zinc-blende SnGe / PET-OMat-S (machine-learned potential) / mean atomic volume: 30 Å³ per atom